First-principles data

Compound	Symmetry	System	Functional	Remark	Result	expt.
rock-salt SrTe	Fm-3m	-	PBE	-	GH 20.22 GPa; Hill-averaged Young's modulus 50.21 GPa; elastic stiffness c11 75.10 GPa; elastic stiffness c12 11.00 GPa; elastic stiffness c44 14.73 GPa	-
Co4 Ni1 Rh1	No. 156	uniaxial strain ∥ [1-100]: +0.75%	BLYP	-	density of states within about 0.2 eV of the Fermi energy 1.228 states/eV per atom; spin polarization around the Fermi energy -48.56 %; largest atomic spin magnetic moment 1.701 μB	-
Co2 O5 Zn3	No. 2	-	PBE+U	-	atomic volume 10.1 Å³/atom	-
Al1 Bi1 O3	No. 194	-	GW (G0W0 from PBEsol)	-	theoretical band gap 2.22 eV	-
YScAlInN4	Cm	+1.2% uniaxial strain along [001]	r2SCAN	-	atomic volume 12.2 Å³/atom	-
Al1 N3 Sc2	No. 164	uniaxial strain ∥ [0001]: +1.6%	r2SCAN	-	energy relative to the unstrained structure 3.684 meV per atom; longitudinal stress in uniaxial tension (+) or compression (−) 7.597 GPa	-
Hf2Zr2CN3	Imm2	+1% biaxial strain in the (010) plane	PBEsol	-	density of states within about 0.2 eV of the Fermi energy 0.270 states/eV per atom; energy relative to the unstrained structure 4.527 meV per atom; avg. in-plane stress (+ = tension) 6.173 GPa	-
Y2O2Te	I4/mmm	-	PBEsol	-	lowest zone-center optical phonon frequency (negative if imaginary) 72.31 1/cm	-
w-BN	P63mc	-0.8% biaxial strain in the (10-10) plane	PBEsol	-	c 4.172 Å; crystal density 3.551 g/cm3; average nearest-neighbor distance ⟨dNN⟩ 1.552 Å; shortest center-to-vertex distance in the B coordination polyhedron 1.552 Å; maximum distance from B to its first-shell neighbors 1.562 Å; strain component in the direction normal to (10-10) 0.173 %	unstrained BN (wurtzite, P63mc): a = 2.56, c = 4.23 Å, density = 3.49 g/cm³ (296 K)
Pb1 Se1 Sn1 Te1	No. 123	-	PBE	-	atomic volume 31.6 Å³/atom	-
zinc-blende ZnS	No. 216	under +3.6% shear between [001] and [110]	PBEsol	-	energy relative to the unstrained structure 3.761 meV per atom; shear stress component 1.749 GPa	-
VTaSi2	Pmmm	at 10 GPa	LDA	-	atomic volume 13.2 Å³/atom	-
Ba2 O6 Sn1 Ti1	No. 123	+2% (001) biaxial strain	r2SCAN	-	energy relative to the unstrained structure 9.913 meV per atom; avg. in-plane stress (+ = tension) 6.017 GPa	-
Ba2 O6 Ta1 Ti1	No. 123	-2% (110) biaxial strain	PBEsol	-	density of states within about 0.2 eV of the Fermi energy 0.211 states/eV per atom; avg. in-plane stress (+ = tension) -8.306 GPa	-
ordered W₀.₄Mo₀.₆	No. 12	uniaxial strain ∥ [100]: +1.5%	PBE	-	theoretical band gap 0.00 eV	-
Hf2Ti3N5	R-3m	-1% biaxial strain in the (0001) plane	RPBE	-	density of states within about 0.2 eV of the Fermi energy 0.385 states/eV per atom	-
Al1 O3 Sc1	No. 12	-	RPBE	-	theoretical band gap 4.08 eV	-
trigonal Te	No. 152	uniaxial strain ∥ [1-100]: +1.2%	PBEsol	-	a 4.333 Å; c 5.928 Å; crystal density 6.643 g/cm3; average nearest-neighbor distance ⟨dNN⟩ 2.900 Å; shortest center-to-vertex distance in the Te coordination polyhedron 2.899 Å; maximum distance from Te to its first-shell neighbors 2.902 Å	unstrained Te (P3121): a = 4.45, c = 5.93 Å (298 K); unstrained Te (hexagonal-rhombohedral, P3121): density = 6.25 g/cm³
Hf1 Mg1 Ni1 O4	No. 91	-	PBE+U	-	a 6.162 Å; c 8.700 Å	-
In3 Sb3 Se1 Te8	No. 8	+1.6% (001) biaxial strain	PBE+D3(BJ)	-	a 22.17 Å; b lattice parameter 4.330 Å; c 10.87 Å; crystal density 6.547 g/cm3; average nearest-neighbor distance ⟨dNN⟩ 2.944 Å; shortest center-to-vertex distance in the Se coordination polyhedron 2.731 Å	-
ordered ZnS₀.₇₅Se₀.₂₅	No. 156	-	PBEsol+D3(BJ)	-	theoretical min. direct gap 1.348 eV	-
Y2ScInN4	I-4m2	-	LDA	-	theoretical band gap 0.73 eV	-
ZrTa2C3	C2/m	-	PBE	-	density of states within about 0.4 eV of the Fermi energy 0.288 states/eV per atom; energy relative to the ordered Immm structure -9.152 meV per atom	-
Cr1 N2 Nb1	No. 187	-	PBEsol	doubtful: it includes the strain energy of another functional's geometry	ΔHf -0.86 eV/atom	-